First-principles data

Compound & Space group & Theory & Remark & Result \\
\hline
P42/mnm GeO2(110) on F-43m InP(110) & - & r2SCAN+rVV10 with HSE06 band edges & - & VBO (GeO2 − InP) -1.98 eV; CBO (GeO2 − InP) 0.389 eV \\
PtTe2/MoSi2N4 van der Waals heterostructure & - & r2SCAN+rVV10 with HSE06 band edges & - & CBO (PtTe2 − MoSi2N4) -0.249 eV \\
Im-3m Fe(100) on P4mm BaTiO3(100) & - & r2SCAN+rVV10 & this method failed a lab check: work of separation & work of separation per unit area 2.89 J/m² \\
Th2Si & I4/mcm & r2SCAN & - & ρ 9.99 g/cc; energy relative to the most stable decomposition products 15 meV/atom; cohesive energy 6.07 eV/atom; density of states at the Fermi energy 0.58 per eV per atom \\
PbTiO3/LaAl0.5Ga0.5O3 heterojunction, strained to K0.5Ag0.5Ta0.75Sb0.25O3 (001) & - & a dielectric-dependent hybrid + spin-orbit coupling & this method failed a lab check: barrier for electrons & CBO (LaAl0.5Ga0.5O3 − PbTiO3) 1.97 eV \\
Fd-3m La2Hf2O7(110) on R3m GeTe(11-20), fit 2 & - & r2SCAN+rVV10 with HSE06 band edges & - & VBO (La2Hf2O7 − GeTe) -3.34 eV; CBO (La2Hf2O7 − GeTe) 1.86 eV \\
ZnCdSe (Zn fraction 0.375)/Zn0.25Cd0.625Mg0.125S heterojunction, strained to Zn0.625Cd0.375Se (001) & - & HSE06 + spin-orbit coupling & - & CBO (Zn0.25Cd0.625Mg0.125S − Zn0.375Cd0.625Se) 0.169 eV; VBO (Zn0.375Cd0.625Se − Zn0.25Cd0.625Mg0.125S) 0.680 eV; calculated band gap E_g of Zn0.375Cd0.625Se 1.60 eV; calculated band gap E_g of Zn0.25Cd0.625Mg0.125S 2.45 eV \\
InAlP (In fraction 0.3125)/AlP heterojunction, strained to In0.4375Al0.5625P (001) & - & HSE06 + spin-orbit coupling & - & CBO (AlP − In0.3125Al0.6875P) -0.288 eV; VBO (In0.3125Al0.6875P − AlP) 0.0878 eV; calculated band gap E_g of In0.3125Al0.6875P 2.09 eV; calculated band gap E_g of AlP 1.89 eV \\
Pnma LaInO3(001) on R-3m Ba3Nb2O8(01-12) & - & r2SCAN+rVV10 & - & work of separation per unit area 1.24 J/m²; shortest nearest-neighbor distance across the interface 2.43 Å; interface dipole Δ 0.397 eV \\
Fm-3m Pt(111) on P-3m1 Ni2In3(0001) & - & r2SCAN+rVV10 & - & work of separation per unit area 3.17 J/m²; shortest nearest-neighbor distance across the interface 2.52 Å; CPD 1.40 eV \\
P4_2/mnm GeO2(110) on Imma BaPbO3(100) & - & r2SCAN+rVV10 & - & work of separation per unit area 2.21 J/m²; shortest nearest-neighbor distance across the interface 1.83 Å; interface dipole Δ 1.69 eV \\
CuAu(101) on a TaN-terminated Ta2N(10−11) (ε-Fe2N structure) substrate & - & r2SCAN+rVV10 & - & interface separation energy 2.46 J/m²; work of adhesion W_ad (at most 2γ_metal) 2.46 J/m²; Young contact angle θ_Y 41.7 °; interfacial separation 1.97 Å \\